skippenite (Bi2Se2Te) [R-3m], +2.4% uniaxial strain along [0001]; rVV10; electron band mass 0.11 m0
Ca4H6BrCl [C2/m, monoclinic], uniaxial strain ∥ [010]: -3%; DFT-PBEsol (remark: doubtful); electron band mass 0.57 m0
C10H18Br2N4S2Sn [P-1], -1.2% uniaxial strain along [010]; vdW-DF2 (remark: doubtful: the cell's symmetry or starting geometry may have kept it from a lower structure); electron band mass 3.70 m0
tungsten diselenide (WSe2) [P-6m2, hexagonal], at 2 gigapascals; DFT-r2SCAN; electron band mass 0.51 m0
C16H48Ge4In2P2 [P-1]; r2SCAN+D3(BJ); electron band mass 0.49 m0
Ga3N2P [R32, rhombohedral], at the lattice parameters of Ga3N2As; HSE12s; electron band mass 0.28 m0
carbon dioxide phase III, at 6 gigapascals; HSE06+D3; electron band mass 1.15 m0
C24H56BiI9N4 [P-1], -1.5% uniaxial strain along [010]; DFT-HSE06; electron band mass 5.24 m0